- a-In–Ga–Zn–O with cation ratio In:Ga:Zn = 1:3:2, In atom (with a share of the trapped electrons; neighbours O at 2.07, 2.18, 2.26 and 2.29 Å; nearest metal Ga at 2.70 Å; 1.71 Å from the defect) at an O vacancy (charge 0; the missing O was bonded to 2 In and 1 Ga; nearest metals Ga at 1.6 Å, In at 1.7 Å, In at 2.2 Å, Zn at 2.7 Å and Ga at 2.7 Å): DFT-r2SCAN (remark: not checked against measurements; a learned potential made the glass; with the core hole its sign may differ) initial-state contribution to the In 1s binding energy shift from the average over In atoms in the defect-free film 0.56 eV, initial-state ΔBE(In 1s) vs. the same atom without the defect 0.16 eV
- Cl-terminated Si(001)-(2×1), band of the Si-Cl stretch of Cl bonded to Si (mixed with the Si-Si stretch of Si bonded to three Cl and Si; one mode per cell) at the reacting site after the step SiCl2(g) + Cl* → SiCl3* (at a surface Si atom), A$_{cell}$ = 2.4 nm²: r²SCAN+rVV10 (remark: the product may have lower forms) d$_{avg}$ of the bonds involved in the stretching mode 2.045 Å, Cartesian IFC between the bonded atoms in the bond direction 14.4 eV/Å², assigned motion's contribution to the vibrational band 50 %
- Sc in place of one Si atom 3.1 Å below the Si-terminated C54-TiSi2(111) surface, axes a < b < c: BEEF-vdW on rescaled rev-vdW-DF2 geometries (remark: the same calculation in rev-vdW-DF2 missed its lab check on pure metals; the clean surface is partly reconstructed) ΔE$_{sub}$ (Sc from Sc(s), Si to Si(s)) 0.64 eV, impurity segregation energy, E(this site) − E(same site type 4.4 Å deep) -0.36 eV
- Fe + Y system (two neutral atoms in free space), different orbitals for different spins, lowest state found: scalar-relativistic CCSD(T) (remark: less sure, as one determinant describes the pair poorly; unlike r2SCAN's) N↑ − N↓ at 2 Å separation 3
- wurtzite ZnO with Li on 25% of the cation sites and B on 25% of the cation sites, stress-free, one quasi-random Zn24Li12B12O48 cell, single domain: DFT-HSE06 (remark: not checked against measurements) piezoelectric stress coefficient e$_{33}$ 0.63 C/m2, piezoelectric stress coefficient e$_{31}$ -0.54 C/m2, piezoelectric stress coefficient e$_{15}$ -0.29 C/m2, substrate-clamped piezoelectric coefficient (e$_{31}$,f) -0.83 C/m2
- the reaction Mo(cyclo[CCHCHCHCHCH])(C6H6)* → Mo(C6H6)* + cyclo[CCHCHCHCHCH]* on Mo(111): r²SCAN+rVV10//rev-vdW-DF2 (remark: this method puts whole depositions too far uphill) Δ$_{r}$E for separately adsorbed species -0.32 eV
- monoclinic (P21/c) HfO2 with Sm on 6.25% of the cation sites and compensating vacancies on 1.56% of the O sites, stress-free, one quasi-random Hf30Sm2O63 cell: r²SCAN+rVV10 cell angle beta 99.2 degrees, volume/cation 34.94 Å³
- wurtzite GaN with Sc on 50% of the cation sites, with the dopants filling adjacent basal planes in turn, stress-free, Ga24Sc24N48 cell: DFT-r2SCAN (remark: the same calculation in r2SCAN+rVV10 missed its lab check) basal-plane high-frequency permittivity ε$_{∞}$,11, 3 ∥ c 5.99, ε$_{zz}$^∞ (z ∥ c) 5.91
- ordered Hf$_{0.5}$Zr$_{0.5}$O$_{2}$ in Pc, no. 7, diffusion of interstitial Pd, an ordered alloy, path: the lowest for long-range travel along one line, charge +2: DFT-r2SCAN (remark: not checked against measurements) activation energy for migration 2.02 eV
- rutile titania in P4$_{2}$/mnm, no. 136, P-for-O substitution: r²SCAN with HSE06 band edges (remark: a charge may not be stable; an unsure finite-size correction; the host's gap is unsure; this method missed its lab check) transition level ε(+7/+5) measured from the VBM 2.69 eV, transition level ε(+7/+5) measured down from the CBM 0.69 eV
- in-plane V_Te–V_Te complex in freestanding single-layer 2H-WTe$_{2}$: rev-vdW-DF2 (remark: such values missed their lab check) transition level ε(-1/-2) measured from the VBM 1.20 eV, transition level ε(-1/-2) measured down from the CBM -0.11 eV, ε(-1/-2) − E$_{vac}$ -3.69 eV
- Y-doped rocksalt Al$_{0.83}$Sc$_{0.17}$N with 16.7% of the cation sites substituted, zero pressure, one Al$_{32}$Sc$_{8}$Y$_{8}$N$_{48}$ SQS: r²SCAN+rVV10 (remark: not checked against measurements) lattice parameter a 4.307 Å
- the gas-phase dissociation GaCl2(NEtMe)⁺ → GaCl(NEtMe)⁺ + Cl: ωB97M-V//ωB97X-D3(BJ) (remark: not checked against measurements) ΔE of dissociation at 0 K 3.01 eV
- C4* (star) → CCC* + C* on TaSi$_{2}$(10-12) (Si-terminated), star-C4: three bare carbon atoms around a fourth: optB88-vdW//rev-vdW-DF2 (remark: not checked against measurements; the surface itself rearranges) Δ$_{r}$E for separately adsorbed species 0.14 eV
- Al-substituted rutile TiO$_{2}$ (8-f.u. supercell, 2 Al_Ti, 1 oxygen vacancy), most energetically favorable configuration examined, (001) film with 0% biaxial misfit strain, symmetry Cm, ideal rutile parent-cell axes a ≤ b: DFT-PBEsol (remark: not checked against measurements; undoped rutile TiO2 comes out much too soft; includes local shifts around the defects) site-averaged Ti polar displacement δ$_{a}$ 0.043 Å, avg. Ti polar shift ∥ b 0.043 Å, average polar displacement of Ti along c 0.045 Å, ionic contribution to the polarization based on formal charges 13.7 μC/cm2
- gas-phase dissociative ionization e⁻ + AlBr3(NCMe) → AlBr2(NCMe) + Br⁺ + 2 e⁻, NCMe: acetonitrile: PBE0-D3(BJ)//ωB97X-D3(BJ) (remark: not checked against measurements) thermodynamic threshold energy at 0 K 16.17 eV
- amorphous WO$_{3}$ with 4.1 OH/nm² (model of the native oxide on W), reaction O-H* + RuCpEt(CO)2 → O-Ru(C5H5)(CO)2* + C2H6 (RuCpEt(CO)2 = dicarbonyl(cyclopentadienyl)(ethyl)ruthenium), slab cell with a surface area of 1.46 nm²: r²SCAN+rVV10 (remark: one patch of a glass that a learned potential made) Ru-O distance of the bond formed in the reaction, in the product geometry 2.04 Å
- wurtzite Al$_{0.83}$Sc$_{0.17}$N doped with 4.17% La on the cation sites, stress-free, single Al$_{38}$Sc$_{8}$La$_{2}$N$_{48}$ special quasirandom structure, lowest-barrier path found without constraints for polarization reversal in 48 formula units: HSE06 on r²SCAN+rVV10 geometries (remark: not checked against measurements) polarisation switching barrier 64.6 meV per formula unit
- N-substituted m-phase Hf$_{0.5}$Zr$_{0.5}$O$_{2}$ (P21/c) with an anion-site N fraction of 9.38% and a compensating O-vacancy fraction of 4.69%, zero pressure, one Hf$_{16}$Zr$_{16}$O$_{55}$N$_{6}$ SQS: r²SCAN+rVV10 mean static k value at fixed strain 18.7, smallest principal component of the clamped static dielectric tensor 16.1, middle principal static relative permittivity at fixed strain 19.5, largest principal static dielectric constant at fixed strain 20.5
- amorphous InGaZnO4 (cooled at 270 K/ps), In atom (neighbours O at 2.07, 2.10, 2.10, 2.16 and 2.44 Å; nearest metal In at 3.13 Å; 3.77 Å from the defect) at interstitial H (charge +1; as a hydroxyl; nearest metals Ga at 2.6 Å, Zn at 2.7 Å, In at 2.7 Å, In at 3.0 Å and In at 3.0 Å): HSE06 on r²SCAN geometries (remark: such values missed their lab check, which had only other elements; a learned potential made the glass; includes a lasting rearrangement of the glass) ¹¹⁵In NMR quadrupolar coupling parameter C_Q 93 MHz, η$_{Q}$ 0.48
- gaseous AuH, name: gold monohydride: ωB97X-D3(BJ) r(Au-H) 1.546 Å
- Co(CO)$_{3}$(NO) on O-precovered Ir(111) (quarter monolayer, fcc hollows, 2×2 periodicity), molecular adsorption, coverage 0.98 nm⁻²: r²SCAN+rVV10 (remark: not checked against measurements; partly dissociated, with a bond stretched by over 18%; at best metastable, as a reacted form is lower in r2SCAN+rVV10) adsorption energy (negative if bound) -2.21 eV
- C$_{2}$H$_{6}$ on amorphous Al$_{2}$O$_{3}$ with 7.2 OH/nm², molecular adsorption, coverage 0.90 nm⁻²: r²SCAN+rVV10 (remark: one small patch, and a learned potential made the glass; the surface is metastable, as it has a lower form) shortest nonbonded C···H distance between adsorbate C and surface H 2.56 Å, largest C-H bond length change, adsorbed minus free molecule 0.003 Å, largest C-C bond length change upon adsorption 0.001 Å
- transfer of one iodine atom from adsorbed Al(CH$_{3}$CH(CH$_{2}$)CH$_{3}$)I2 to the Al/Sc-terminated Al$_{3}$Sc(111) surface leaving adsorbed Al(CH$_{3}$CH(CH$_{2}$)CH$_{3}$)I: r²SCAN+rVV10//rev-vdW-DF2 (remark: the same calculation in rev-vdW-DF2 missed its lab check) activation energy (E$_{a}$) relative to the adsorbed reactant state 0.10 eV, E$_{TS}$ − E(gas-phase reactant) -2.38 eV